Calculated properties

| Formula | Symmetry | Case | expt. | Method | Remark | Calculated smallest direct gap [eV] |
|---|---|---|---|---|---|---|
| cubic perovskite YAlO$_{3}$ | - | - | - | HSE06@PBE | - | 5.338 |
| gamma-Zn$_{3}$P$_{2}$O$_{8}$ | - | - | - | HSE06@PBE | - | 5.787 |
| wurtzite CdS | P6$_{3}$mc | -0.8% biaxial strain in the (0001) plane | unstrained CdS (P63mc): band gap = 2.4 eV (295 K) | GW (G0W0 from PBE) | - | 1.804 |
| SiGe7 | Pmm2 | +0.5% biaxial strain in the (001) plane | - | mBJ | - | 0.460 |
| SnO | Fm$\bar{3}$m | - | SnO (P4/nmm): smallest direct gap = 2.5 eV | PBEsol | doubtful: the gap is so narrow that the bands may be crossed or inverted | 0.016 |
| cubic SrTiO3 | Pm-3m | +2% biaxial strain in the (001) plane | unstrained SrTiO3 (cubic perovskite, Pm-3m): smallest direct gap = 3.75 eV (Γ-Γ) | HSE06 | - | 3.457 |
| ScAlPAs | Pmm2 | - | - | PBE | - | 1.311 |
| Ga4AlBN6 | P3m1 | - | - | PBE0@PBE | - | 4.503 |